Simulation summary

| compound | space group | functional | total magnetic moment per atom [μB/atom] |
|---|---|---|---|
| Tm2O2Se | P-3m1 | PBEsol+SOC | 0.67 |